Simulation summary

Calculations on PdCu₂Zn₃ [P4/mmm] with MS-PBEl yield a near-Fermi-level density of states (DOS, window half-width ≈ 0.4 eV) of 0.296 states/eV per atom.

Calculations on the (100) surface of ScNbSi [I4/mmm] (5.7 Å film) with r2SCAN meta-GGA yield a specific surface energy of 2.02 J m⁻².